1. CaRhBi$_2$ in P4/nmm, Pb atom occupying a Bi lattice site (8-fold site), site fraction 1/16: HISS density of electronic states g(E) within roughly 0.4 eV on either side of the Fermi level 0.431 states/eV per atom
2. Mg3ZrIr4 in P4/mmm, neutral Zr vacancy, 32-atom cell: HISS density of electronic states g(E) within roughly 0.4 eV on either side of the Fermi level 0.311 states/eV per atom
3. CaPd3Bi in Imma, neutral Pd-on-Bi antisite, 30-atom cell: HSE density of electronic states g(E) within roughly 0.4 eV on either side of the Fermi level 0.340 states/eV per atom
4. CsCl-type IrAl, Pb atom occupying an Al lattice site, 6.25% Pb doping: r²SCAN density of electronic states g(E) within roughly 0.4 eV on either side of the Fermi level 0.491 states/eV per atom
5. Pd$_5$InGe in P4/mmm, neutral antisite Pd on the In sublattice, calculated in a cell of 28 atoms: r²SCAN+rVV10 density of electronic states g(E) within roughly 0.4 eV on either side of the Fermi level 0.436 states/eV per atom
6. FeCoNi$_4$ in P3m1, Ru atom occupying a Fe lattice site, 11.1% Ru doping: r²SCAN+rVV10 density of electronic states g(E) within roughly 0.4 eV on either side of the Fermi level 1.039 states/eV per atom, spin polarization near the Fermi level -69.94 %, M$_{tot}$ per cell 65.88 μB, largest on-site spin moment 2.884 μB
7. rock-salt ScSe in Fm$\bar{3}$m, Re atom occupying a Sc lattice site, 12.5% Re doping: MS-B86bl density of electronic states g(E) within roughly 0.4 eV on either side of the Fermi level 0.445 states/eV per atom
8. Cr$_5$BSi$_3$ in P6$_3$/mcm, Nb atom occupying a Cr lattice site (8-fold site), site fraction 1/20: GGA-PBEsol density of electronic states g(E) within roughly 0.4 eV on either side of the Fermi level 0.966 states/eV per atom, spin polarization near the Fermi level -2.07 %, largest on-site spin moment 0.507 μB
9. La$_3$Pt$_4$Zn$_3$Cd in Cm: vdW-DF-cx density of electronic states g(E) within roughly 0.4 eV on either side of the Fermi level 0.521 states/eV per atom
10. VMoC in P3m1: SOGGA11 density of electronic states g(E) within roughly 0.4 eV on either side of the Fermi level 0.521 states/eV per atom, G$_{VRH}$ 135.6 GPa, aggregate Young's modulus Y (VRH) 338.2 GPa, second-order elastic constant C$_{11}$ 451.7 GPa, second-order elastic constant C$_{12}$ 98.95 GPa, second-order elastic constant C$_{13}$ 121.1 GPa
11. La2CuO4 in Cmce, Sr substituting for La, 1 in 8: r²SCAN+SOC (remark: doubtful: a missing or small moment may come from starting with too little spin, or none) density of electronic states g(E) within roughly 0.4 eV on either side of the Fermi level 0.151 states/eV per atom
12. SnGe3Si10 in R3m, In substituting for Si (site 7 of 10), 1 in 30: HSE density of electronic states g(E) within roughly 0.4 eV on either side of the Fermi level 0.091 states/eV per atom
13. CaMgPd$_2$Ga$_2$ in P$\bar{3}$m1, Au atom occupying a Pd lattice site, site fraction 1/12: BEEF-vdW density of electronic states g(E) within roughly 0.4 eV on either side of the Fermi level 0.422 states/eV per atom
14. TaPt3Se8 in P-3m1, P substituting for Se (site 2 of 4), 1 in 24: HSE06+D3(BJ) density of electronic states g(E) within roughly 0.4 eV on either side of the Fermi level 0.216 states/eV per atom
15. Sc6P2S3O in P-1: GGA-PBEsol density of electronic states g(E) within roughly 0.4 eV on either side of the Fermi level 0.387 states/eV per atom
16. SrYPt2Ga2 in C2/m, neutral Sr vacancy, 24-atom cell: HSE12s density of electronic states g(E) within roughly 0.4 eV on either side of the Fermi level 0.517 states/eV per atom